gas-phase reaction B(OMe)3 → BH(OMe)2 + HCHO / CCSD(T)//PBE0-D3(BJ) (remark: not checked against measurements) / single-step enthalpy barrier at 298 K: 316.3 kJ/mol
gas-phase dissociation AlMe2(OH) → AlMe(OH) + CH3 / r²SCAN-D4//ωB97X-D3(BJ) (remark: not checked against measurements) / bond strength (BDE, 0 K): 3.23 eV
Al$_3$Pd$_2$ [#164], Pd$_{i}$ center / r²SCAN + transition-state theory with r²SCAN vibrations (remark: this method missed its lab check on diffusion in compounds) / log₁₀(D$_d$ / cm² s⁻¹) of the defect itself at 300 °C, perpendicular to the c axis: -20.0
hydroxylated monoclinic ZrO$_2$ (-111) surface with a bridging OH density of 4.5 nm⁻², reaction Ru(tmm)(CO)3 → Ru(tmm)(CO)2* + CO (Ru(tmm)(CO)3 = tricarbonyl(trimethylenemethane)ruthenium) at a full inhibitor layer of trimethoxy(propyl)silane (bound by Si(nPr)(OMe)3 + H* → SiC5H13O2* + CH4O; 2.3 per nm²), less one molecule per cell,, supercell area 1.33 nm², p$_{gas}$ = 10 Pa / transition-state theory on rev-vdW-DF2//r²SCAN+rVV10 (remark: not checked against measurements; with estimated vibrations) / log10(r$_{net}$ / s⁻¹) per site at 150 °C, competing reactions neglected: -12.9 / log10(r$_{net}$ / s⁻¹) per site at 250 °C, competing reactions neglected: -10.5 / log10(r$_{net}$ / s⁻¹) per site at 350 °C, competing reactions neglected: -8.9
Ba [#63], relaxed using the r2SCAN functional, a the shortest axis and b the longest / r²SCAN+SOC (remark: the structure isn't fully relaxed; the lattice has imaginary phonons at 295 K in one or more functionals) / v$_F$ (Fermi-surface average): 2.91 ×10⁵ m/s
a-In–Ga–Zn–O with cation ratio In:Ga:Zn = 1:1:2, O atom (bonded to 2 In and 1 Ga; 2.77 Å from the defect) at interstitial H (charge -1; as a hydroxyl; nearest metals Zn at 2.3 Å, In at 2.5 Å, In at 2.8 Å, Zn at 2.8 Å and Ga at 3.1 Å) / r²SCAN (remark: such values missed their lab check; a learned potential made the glass; it may ionize in a larger cell; metals trap two of the electrons, and in HSE06 such forms are almost never as stable as charge +1; includes a lasting rearrangement of the glass) / C_Q(¹⁷O): 4.32 MHz / EFG asymmetry parameter η: 0.57
the transition state of the gas-phase oxidative addition Ru(chd)(CO)2 + NH3 → RuH(NH2)(chd)(CO)2, singlet path; chd: 1,3-cyclohexadiene / ωB97X-D3(BJ) / imaginary frequency ν‡ (absolute value): 958 1/cm / Σq_Hirshfeld (atoms of reactant 1): 0.18 e
MoOCl$_4$* + SiCl$_3$* → MoOCl$_3$* + SiCl$_4$* step on the (110) surface of Mo$_3$Si with Si termination / harmonic transition-state theory on optB88-vdW//rev-vdW-DF2 (remark: the same calculation in rev-vdW-DF2 missed its lab check on barriers) / common logarithm of the rate constant of the forward reaction in s⁻¹ per site, at 200 °C and unit coverages: 4.4 / common logarithm of the rate constant of the forward reaction in s⁻¹ per site, at 300 °C and unit coverages: 5.8 / common logarithm of the rate constant of the forward reaction in s⁻¹ per site, at 400 °C and unit coverages: 6.8 / log10 of the backward rate constant in site⁻¹ s⁻¹ at 300 °C and unit coverages: 12.0
O-vacancy defect near the interface of an amorphous Al$_2$O$_3$ film on amorphous InGaZn$_4$O$_7$, at a depth of 2.2 Å in amorphous InGaZn$_4$O$_7$ from interface 1, 4-fold coordinated by Zn / HSE (remark: one site in one model; a metastable level; the glass itself may hold the carrier; this method missed its lab check; includes rebonding) / vertical trap level E$_T$ − E$_V$(a-InGaZn$_4$O$_7$) for charge +1 → 0: 2.70 eV / reorganisation energy released in charge state 0 after vertical charge transition from +1: 1.06 eV / vertical trap level E$_T$ − E$_V$(a-InGaZn$_4$O$_7$) for charge 0 → +1: 0.34 eV / reorganisation energy released in charge state +1 after vertical charge transition from 0: 1.30 eV / mass-weighted displacement ΔQ between charge states +1 and 0: 6.3 amu^½ Å
organosilicate glass (SiCOH) with two methyl groups to three Si (modelled as Si27C18O45H54), reaction Si-CH3 + CH3OH → Si-OCH3 + CH4 of one molecule with one Si-CH3 bond, at one 1.85 Å bond picked as typical, with the attacked Si bonded to 3 O and 1 C, and the leaving C to 3 H and 1 Si at angles of 111°, 111° and 111° to the bond / r²SCAN on r²SCAN+rVV10 geometries (remark: the same calculation in r2SCAN+rVV10 missed its lab check on reaction energies; the glass is a bond-switching model) / E(reacted glass) + E(gas-phase by-product) − E(pristine glass) − E(gas-phase reactant): -1.21 eV
4H-SiC (space group P6₃mc) in which As replaces 2.08% of the C atoms (1.0×10²¹ cm⁻³), periodically repeated neutral dopants, h site coordinated by 4 Si, r2SCAN lattice constants of the pristine host, site symmetry 3m, no SOC / TASK on r²SCAN geometries (remark: not checked against measurements; another form is close in energy, and other methods may prefer it) / shift with doping of the lowest-lying state of the split conduction band minimum (CBM): -0.388 eV / fraction of conduction-band-edge spectral weight in the lowest of the split levels: 27 % / doping-induced shift of the second-lowest level of the split conduction band edge: -0.006 eV / spectral weight of the second-lowest level of the split conduction band edge: 71 %
thermal atomic layer deposition of rhodium on the Rh(111) surface with Rh(Me-amd)(CO)$_2$ followed by O$_3$ and then H$_2$, doses: 10 Pa for 2 s then 100 Pa for 10 s then 100 Pa for 10 s, with 5 s purges, Me-amd: N,N'-dimethylacetamidinate / a mean-field microkinetic model on r²SCAN+rVV10//rev-vdW-DF2 (worse than guessing on published processes) (remark: this model missed its lab check; depends on steps whose barriers are unknown; the model has no sink for the precursor's carbon, so any that stays limits growth; the slab's lower magnetic state isn't used; self-limited growth, with solid C favoured) / net GPC (Rh, 200 °C): 1.5 atoms/nm²
cyclic adsorbate cyclo[C(CH$_2$CH$_3$)CH$_2$CH$_2$CH$_2$CH$_2$CH$_2$] on a Ru(10-15) slab / RPBE//rev-vdW-DF2 (remark: the same calculation in rev-vdW-DF2 missed its lab check) / ΔE$_f$ [CH$_4$(g)/H$_2$(g) reference]: 7.33 eV
a-InGaZnO$_4$ at a low density of 4.75 g/cm³, O atom (bonded to 2 Ga and 1 Zn; 3.62 Å from the defect) at an O vacancy (charge +2; the missing O was bonded to 2 Ga and 1 Zn; nearest metals Ga at 2.5 Å, Ga at 2.9 Å, Zn at 3.0 Å, Ga at 3.6 Å and In at 3.8 Å) / LAK on r²SCAN geometries (remark: such values missed their lab check; a learned potential made the glass) / C_Q(¹⁷O): 4.39 MHz
wurtzite GaN doped with 16.7% Gd on the cation sites, (0001)-oriented film at -1% biaxial strain, single Ga$_{40}$Gd$_8$N$_{48}$ special quasirandom structure, monodomain / GGA-PBEsol (remark: not checked against measurements) / C$_{11}$: 279 GPa / C$_{12}$: 134 GPa / C$_{13}$: 112 GPa / C$_{33}$: 287 GPa / C$_{44}$: 66 GPa
free pair of neutral lithium and ruthenium atoms, zero of energy at infinitely separated atoms, lowest electronic state obtained / scalar-relativistic MP2 (remark: not checked against measurements) / potential energy of interaction with the atoms 0.8 Å apart: 60.80 eV / potential energy of interaction with the atoms 0.9 Å apart: 36.93 eV / potential energy of interaction with the atoms 1 Å apart: 22.25 eV / potential energy of interaction with the atoms 1.1 Å apart: 13.39 eV / potential energy of interaction with the atoms 1.2 Å apart: 8.317 eV / potential energy of interaction with the atoms 1.3 Å apart: 5.372 eV
single Ta atom adsorbed on Ir(111) / RPBE (remark: the same calculation in r2SCAN+rVV10 missed its lab check on metal adatoms) / adsorption energy relative to the free atom (negative = bound): -7.446 eV
NiAl(110)/FE-ZrO$_2$(001) (Pca2_1)/NiAl(110) junction at zero bias (short circuit), 8 cation planes thick, CsCl-type NiAl strained to fit the film, abrupt single-domain model, polarization counted from cubic fluorite, at the interface that the polarization points toward / r²SCAN+rVV10 (remark: not checked against measurements; the electrode is strained by up to 7.8%; an electrode reconstructed; the film reconstructed here) / distance between the film's outermost cation plane and the first electrode plane: 2.65 Å / rumpling of the electrode's first atomic plane: 1.79 Å / Bader charge per unit area of the electrode half nearer the interface: -0.99 e/nm² / average net charge on the film's outermost oxygen atoms from Bader analysis: -1.47 e / z(outermost O) − z(outermost cations) in the film (z pointing outward): 1.61 Å
gas-phase H-loss channel [HfHCl$_3$]⁺ → [HfCl$_3$]⁺ + H / ωB97M-V//ωB97X-D3(BJ) (remark: not checked against measurements) / reaction energy for dissociation at 0 K: 0.33 eV
amorphous SiO2 with 4.1 OH per nm², bis(cyclopentadienyl)dimethylhafnium adsorbed on a full inhibitor layer of trimethoxy(propyl)silane (bound by Si(nPr)(OMe)3 + H* → SiC5H13O2* + CH4O; 2.8 per nm²), less one molecule per cell,, 1.45 nm² cell / r²SCAN+rVV10 (remark: not checked against measurements; one patch of a glass that a learned potential made; the slab has a lower form) / molecular ΔE$_{ads}$ (negative for binding): -0.77 eV
Mg-doped polar orthorhombic Hf$_{0.5}$Zr$_{0.5}$O$_2$ (Pca2₁) with Mg on 3.12% of cation sites and charge-compensating vacancies on 1.56% of O sites, -1% biaxially strained (001) film, disorder represented by a single Zr$_{16}$Hf$_{15}$MgO$_{63}$ SQS, concerted polarization flip along the tetragonal pathway / GGA-PBEsol (remark: the same calculation in r2SCAN+rVV10 missed its lab check; real films switch at far lower fields) / intrinsic coercive field for forward switching, from the steepest slope of the energy path: 10.9 MV/cm / backward intrinsic coercive field (maximum-slope estimate from the switching path): 10.0 MV/cm
AlN [#186], Al primary knock-on atom (PKA), wurtzite-type, 192-atom supercell at 0 K, recoil atom 4-fold coordinated by N, launched along [0.91 -0.22 -0.69 -1], 48° from head-on with a bonding partner, N atom 4.3 Å along the launch line and 0.9 Å off it / r²SCAN molecular dynamics (remark: not checked against measurements) / E$_{stored}$ (relaxed defects, E$_{PKA}$ = 42.8 eV): 11.44 eV
free pair of neutral iron and tin atoms, lowest-energy state found, ratio of the interatomic potential to the unscreened nuclear repulsion / scalar-relativistic r²SCAN (remark: not checked against measurements) / interatomic screening function at 0.3 Å separation: 0.132 / interatomic screening function at 0.35 Å separation: 0.104 / interatomic screening function at 0.4 Å separation: 0.0828 / interatomic screening function at 0.45 Å separation: 0.0673 / interatomic screening function at 0.5 Å separation: 0.0545 / interatomic screening function at 0.6 Å separation: 0.0347
Ta substituting for Al at the Σ3 (112)[1-10] symmetric tilt grain boundary in CsCl-type NiAl, solute coverage 1.24 atoms/nm² / RPBE (remark: not checked against measurements) / lowest segregation energy relative to the same kind of site in bulk NiAl (negative if bound): -0.06 eV